Simulation summary

a-SiO₂ with a surface Si-CH₃ concentration of 4.1 × 10¹⁴ cm⁻², etch step (*O)2Si(CH3)2 + HF(g) + H2O(g) → (*O)SiF(CH3)2 + *OH + H2O(g) (HF breaking the Si-O back bond, with H2O as the proton's relay), central Si with r(Si–O) = 1.64, 1.65 Å and r(Si–C) = 1.84, 1.85 Å before reaction, scissile bond 1.65 Å, A_cell = 1.45 nm²
functional: r²SCAN+rVV10
remark: one patch of a glass that a learned potential made; one site of one small amorphous model
ZPE correction to E_TS (referenced to the separated reactants): 0.12 eV

amorphous multicomponent oxide with In, Ga and Zn cations in a mole ratio of 5:1:3, In atom (bonded to 5 O and 1 H; to 6 O without the defect; 2.05 Å from the defect) at an O vacancy holding one H (charge +1; as H on metal; the missing O was bonded to 3 In and 1 Zn; nearest metals Zn at 1.8 Å, In at 2.2 Å, In at 2.3 Å, In at 2.5 Å and In at 3.6 Å)
functional: r²SCAN
remark: such values missed their lab check, which had only other elements; a learned potential made the glass
QCC C_Q for In-115: -228 MHz
electric field gradient asymmetry parameter: 0.46

Os–H bond in gas-phase OsH
functional: CCSD(T)//ωB97X-D3(BJ)
remark: not checked against measurements
bond dissociation energy (BDE) at 0 K: 2.49 eV

amorphous multicomponent oxide with In, Ga and Zn cations in a mole ratio of 1:1:2, O atom (bonded to 2 Ga and 1 Zn at 1.79 to 1.94 Å), quenched structure 6, no defects
functional: r²SCAN
remark: such values missed their lab check; a learned potential made the glass
¹⁷O quadrupole coupling constant (C_Q): 5.39 MHz
electric field gradient asymmetry parameter: 0.27